Calculated properties

a free-standing (010) slab of antipolar orthorhombic (Pbca) Hf0.5Zr0.5O2 with 6 cation layers ((hkl) in the 10.0 × 5.2 × 5.1 Å cell setting, Hf/Zr ordered in alternate planes, in-plane εxx = εyy = +3%, no adsorbates) was studied in r²SCAN+rVV10 (remark: not checked against measurements; it may have no barrier to the lower form; only metastable; the k-mesh can miss a band edge), where its electron affinity (EA) at the higher-vacuum-level face equals 4.05 eV and its computed bandgap (counting any surface states) equals 4.2 eV.

Within one-shot HSE06 on r²SCAN+rVV10 orbitals and geometries, a free-standing (112) film of 10 cation layers cut from tetragonal (P42/nmc) HfO2 (indexed on a 3.6 × 3.6 × 5.2 Å cell, bare) (remark: not checked against measurements; it may have no barrier to the lower form; only metastable; the k-mesh can miss a band edge) is found to have a mean electron affinity χ of the two faces, referenced to the bulk conduction band minimum of 1.69 eV.